DFT results

formula & space group & case & theory & remark & result & experimental value \\
\hline
RuCuZn intermetallic & P4/nmm & - & PET-MAD-S 1.6 (machine-learned potential) & - & lowest q = 0 optical phonon frequency ν$_{opt}$ (minus sign if imaginary) 96.74 cm-1 & - \\
1T-HfS2 & P-3m1 & at 4 GPa & DFT-LDA & doubtful: the gap is so narrow that the bands may be crossed or inverted & computed bandgap energy 0.12 eV & HfS2 (P-3m1) at ambient pressure: band gap 1.9 eV \\
KNa2LaI6 & R3 & - & AM05 & doubtful: it includes the strain energy of another functional's geometry & heat of formation -1.47 eV atom⁻¹ & - \\
Sn$_3$SSe$_3$Te$_2$ & P3m1 & - & rVV10 & without LO-TO splitting & ω$_{max}$(Γ) 259 cm-1 & - \\
Sc$_6$WO$_{12}$ (scandium tungsten oxide) & R$\bar{3}$ & shear strain of +3.6% between the [1$\bar{1}$00] and [0001] directions & LAK & - & computed E$_g$^dir 4.015 eV & - \\
CoCu2SiSe4 & I-42m & - & r²SCAN & not the ground state; without LO-TO splitting & ω$_{max}$(Γ) 392 cm-1 & - \\
Ta$_3$MoSiP$_3$ & Amm2 & - & PBEsol+DMFT & - & largest lasting magnetic moment of any d shell in the paramagnetic regime 0.040 μB; max. instantaneous d moment 1.732 μB; quasiparticle mass enhancement 1/Z 1.023 & - \\
CaCdHf2O6 & Imm2 & - & r²SCAN & - & ρ 7.886 g cm⁻³; average nearest-neighbor distance 2.109 Å; a 5.752 Å; b-axis lattice constant 7.946 Å; unit-cell parameter c 5.578 Å; mean distance d$_{avg}$ of the 5 nearest atoms from the Cd site 2.348 Å & - \\